Q: What does one-shot HSE06 on r2SCAN+rVV10 orbitals and geometries give for a freestanding (101)-oriented tetragonal HfO2 (P42/nmc) thin film with a thickness of 5 cation layers (planes indexed using lattice constants 3.6, 3.6, 5.2 Å, after adsorption of 3 HCl on each face of the 45 Å² cell) (remark: not checked against measurements)?
A: The E_rel of the parent crystal (reference: bulk monoclinic P21/c) is 155.5 meV per cation.

Task: estimate the one-shot HSE06 on r2SCAN+rVV10 orbitals and geometries result for a polar o-phase (Pca21) Hf0.5Zr0.5O2 (001) film with 4 layers of metal ions and vacuum on both sides (polar axis: c, ordering: alternate Hf/Zr planes, supercell: 1×2, O²⁻ transferred from negative to positive face: 1 per 53 Å²) (remark: not checked against measurements).
Answer: E_rel of the parent crystal (reference: bulk monoclinic P21/c) 66.7 meV per cation